DFT results

Ta (Im-3m), in shear on (001) along [100], other stresses relaxed by GGA-PBEsol (remark: not checked against measurements; the crystal gives way abruptly) -> engineering shear strain at peak shear stress 23.6 %
hexagonal zinc oxide (P63mc, no. 186), wurtzite, (11-20)[0001] shear, all other stress components relaxed by RPBE (remark: not checked against measurements; in r2SCAN an instability sets in before the peak) -> engineering shear strain at peak shear stress 31.5 %
BaTiO3 (P4mm), tetragonal perovskite structure, in shear on (001) along [010], other stresses relaxed by r²SCAN (remark: not checked against measurements; in r2SCAN the structure is unstable, or nearly so, even before it's strained; earlier instabilities weren't tested) -> engineering shear strain at peak shear stress 14 %
Fe (Im-3m), in shear on (110) along [1-10], other stresses relaxed by RPBE (remark: not checked against measurements; functionals differ widely for this metal) -> engineering shear strain at peak shear stress 15.8 %
RuAl (Pm-3m), in shear on (123) along [11-1], other stresses relaxed by GGA-PBEsol (remark: not checked against measurements; in r2SCAN an instability sets in before the peak) -> engineering shear strain at peak shear stress 25.8 %
cubic calcium fluoride (Fm-3m, no. 225), CaF2-type, under pure shear stress on (001) along [110] by r²SCAN (remark: not checked against measurements; in r2SCAN an instability sets in before the peak) -> engineering shear strain at peak shear stress 26.1 %
cubic germanium (Fd-3m, no. 227), (111)[1-10] shear loading, all other σ_ij = 0 by r²SCAN (remark: not checked against measurements) -> engineering shear strain at peak shear stress 24.5 %
cubic gallium arsenide (F-43m, no. 216), (111)[-1-12] shear loading, all other σ_ij = 0 by r²SCAN (remark: not checked against measurements) -> engineering shear strain at peak shear stress 28 %
cubic carbon (Fd-3m, no. 227), (001)[110] shear loading, all other σ_ij = 0 by r²SCAN (remark: not checked against measurements; in r2SCAN an instability sets in before the peak) -> engineering shear strain at peak shear stress 21 %
rhombohedral lithium tantalate (R3c, no. 161), LiNbO3 prototype, fully relaxed shear in the (11-20)[1-100] slip system by GGA-PBEsol (remark: not checked against measurements; in r2SCAN an instability sets in before the peak) -> engineering shear strain at peak shear stress 17.5 %
cubic indium phosphide (F-43m, no. 216), (110)[1-10] shear loading, all other σ_ij = 0 by RPBE (remark: not checked against measurements; another distortion may set in much earlier) -> engineering shear strain at peak shear stress 42 %
cubic niobium (Im-3m, no. 229), (001)[100] shear loading, all other σ_ij = 0 by r²SCAN (remark: not checked against measurements; the structure may change to another form before the highest stress; the crystal gives way abruptly) -> engineering shear strain at peak shear stress 29.8 %
hexagonal silicon carbide (P63mc, no. 186), 4H phase, sheared along [-12-10] on (10-11), remaining stresses zero by GGA-PBEsol (remark: not checked against measurements) -> engineering shear strain at peak shear stress 28 %
cubic tungsten (Im-3m, no. 229), (112)[-1-11] shear loading, all other σ_ij = 0 by r²SCAN (remark: not checked against measurements) -> engineering shear strain at peak shear stress 17.5 %
HfO2 (P21/c), baddeleyite structure, axes a < b < c, β = 100°, in shear on (101) along [010], other stresses relaxed by GGA-PBEsol (remark: not checked against measurements) -> engineering shear strain at peak shear stress 17.5 %
Al2O3 (R-3c), corundum-type structure, in shear on (0001) along [-1100], other stresses relaxed by GGA-PBEsol (remark: not checked against measurements; in r2SCAN an instability sets in before the peak) -> engineering shear strain at peak shear stress 22.5 %